Formula & Symmetry & System & Method & Electron affinity [eV] \\
\hline
F$_{2}$Mg$_{5}$O$_{8}$Si$_{2}$(10$\bar{2}$) slab & P2$_{1}$/c, no. 14 & terminated by F over Mg, from the bulk band edges & HSE06 & 0.5 \\
SnSb2Te4 & R-3m & (10-14) surface, ending in half a plane of Sn over Te, from the bulk band edges & HSE06 & 4.1 \\
Al$_{2}$S$_{3}$(10$\bar{1}$1) slab & R$\bar{3}$c, no. 167 & terminated by S over Al, S and Al, from the bulk band edges & r²SCAN & 4.4 \\
AlCu$_{2}$InS$_{4}$(102) slab & I$\bar{4}$, no. 82 & terminated by S over Cu$_{2}$InAlS$_{3}$, from the bulk band edges & r²SCAN & 4.3 \\